Simulation summary

| crystal | space group | theory | calculated band gap [eV] |
|---|---|---|---|
| RbK2AuSi4 | Pmmn | r2SCAN+rVV10 | 1.01 |
| Ta3O7F | Cmm2 | DFT-HSE06 | 3.89 |
| rock-salt MgS | Fm-3m | r2SCANh | 4.06 |
| RbLiHfF6 | F-43m | DFT-HSE06 | 9.93 |